{"compound": "MnC₄N₆", "space_group": "#136", "method": "r²SCAN", "energy separation to the next valence band of the same spin [eV]": 0.37}
{"compound": "SnPtCoO₆", "space_group": "#102", "system": "Sn-119 Mossbauer data", "method": "r²SCAN", "Sn isomer shift relative to CaSnO₃ or SnO₂ [mm/s]": 0.24, "ΔEQ(Sn) [mm/s]": -0.68, "EFG Vzz (Sn) [×10²¹ V/m²]": 8.15, "electric field gradient asymmetry η at the tin nucleus": 0.22}